Simulation summary

wurtzite Al0.75Sc0.25N with Y on 16.7% of the cation sites, (0001) film at -2% biaxial strain, one quasi-random Al28Sc12Y8N48 cell
functional: LDA
remark: the same calculation in r2SCAN+rVV10 missed its lab check
electromechanical coupling kt²: 16.4 %

wurtzite GaN doped with 16.7% Lu on the cation sites, (0001) thin film under -1% biaxial strain, one quasirandom Ga40Lu8N48 supercell
functional: GGA-PBEsol
remark: not checked against measurements
electromechanical coupling kt²: 2.9 %

wurtzite GaN doped with 8.33% Lu on the cation sites, (0001) thin film under +3% biaxial strain, one quasirandom Ga44Lu4N48 supercell
functional: r²SCAN+rVV10
remark: not checked against measurements
electromechanical coupling kt²: 7.3 %

wurtzite AlN doped with 25% B on the cation sites, with the dopants aligned in continuous columns along the c axis, Al36B12N48 supercell, zero stress
functional: GGA-PBEsol
remark: the same calculation in r2SCAN+rVV10 missed its lab check
electromechanical coupling kt²: 5.9 %